First-principles data

crystal	case	functional	remark	result
clean W(110)	one impact of a neutral 25 eV Ar atom, arriving at 90° to the surface plane, directed at a point 0.1 Å from the highest tungsten atom, line of approach 0.10 Å from top W and 1.48 Å from W 2.1 Å down from the top, target at 0 K, depths beneath the host's outermost atom, negative toward the vacuum	r2SCAN molecular dynamics	one trajectory, not a mean	depth of the projectile (at 1.2 fs) -4.27 Å; depth of the projectile (at 7.1 fs) -3.62 Å; depth of the projectile (at 13 fs) -2.97 Å; depth of the projectile (at 19 fs) -2.32 Å; depth of the projectile (at 25.3 fs) -1.68 Å; depth of the projectile (at 29.6 fs) -1.45 Å
amorphous SiO2 with free OH at a surface density of 1.4 groups/nm²	one impact of a neutral 50 eV Ar atom, incident at 30° from the normal, on a line that passes 1.84 Å from O 1.0 Å below the top and 1.53 Å from O 2.8 Å below the top, slab at 0 K, depths below the host's highest atom, negative above it	r2SCAN molecular dynamics	the slab is thin for this impact; one trajectory, not a mean; a learned potential made the glass	depth of the projectile (at 130.6 fs) 10.03 Å
clean Pt(111)	one impact of a neutral 6.8 eV Xe atom, θi = 45° from the normal, impact parameters b1 = 1.53 Å and b2 = 1.54 Å (both top-layer Pt), Ts = 0 K, depth = 0 at the topmost host atom, negative above	r2SCAN molecular dynamics	one trajectory, not a mean	depth of the projectile (at 117.6 fs) -1.95 Å; depth of the projectile (at 134.5 fs) -1.89 Å; depth of the projectile (at 190.3 fs) -2.29 Å; depth of the projectile (at 243.3 fs) -2.98 Å; depth of the projectile (at 295.6 fs) -3.71 Å; depth of the projectile (at 348.1 fs) -4.42 Å
Cl-passivated 2×1 Si(100) surface with each dimer atom capped by a single Cl	one impact of a neutral 5 eV H atom, incident along the normal, on a line that passes 1.91 Å from Si 1.2 Å below the top and 0.14 Å from Si 2.5 Å below the top, slab at 0 K, depths below the host's highest atom, negative above it	r2SCAN molecular dynamics	one trajectory, not a mean	depth of the projectile (at 0.3 fs) -3.45 Å; depth of the projectile (at 2.3 fs) -2.82 Å; depth of the projectile (at 4.4 fs) -2.19 Å; depth of the projectile (at 6.4 fs) -1.56 Å; depth of the projectile (at 8.4 fs) -0.93 Å; depth of the projectile (at 10.4 fs) -0.30 Å
bare Mo(110)	one impact of a neutral 25 eV F atom, incident along the normal, on a line that passes 0.87 Å from Mo at the top and 0.84 Å from Mo 2.1 Å below the top, slab at 0 K, depths below the host's highest atom, negative above it	r2SCAN molecular dynamics	one trajectory, not a mean	depth of the projectile (at 0.5 fs) -2.91 Å; depth of the projectile (at 4.3 fs) -2.28 Å; depth of the projectile (at 7.9 fs) -1.65 Å; depth of the projectile (at 11.8 fs) -1.03 Å; depth of the projectile (at 13.2 fs) -0.86 Å; depth of the projectile (at 17 fs) -0.63 Å
C(0001) (graphite)	one impact of a neutral 14 eV Ar atom, θi = 45° from the normal, impact parameters b1 = 1.47 Å and b2 = 0.92 Å (both top-layer C), Ts = 0 K, depth = 0 at the topmost host atom, negative above	r2SCAN molecular dynamics	one trajectory, not a mean	depth of the projectile (at 1.3 fs) -3.41 Å; depth of the projectile (at 9.2 fs) -2.95 Å; depth of the projectile (at 17.2 fs) -2.50 Å; depth of the projectile (at 25.4 fs) -2.07 Å; depth of the projectile (at 34.8 fs) -1.72 Å; depth of the projectile (at 46.1 fs) -1.63 Å